DFT results

Task: estimate the r2SCAN+rVV10 result for Pd$_2$S$_3$Se (P-3m1) (remark: doubtful: it includes the strain energy of another functional's geometry).
Answer: ΔE$_{mix}$ vs. P-3m1 PdSe$_2$ and P-3m1 PdS$_2$ 1.154 meV per atom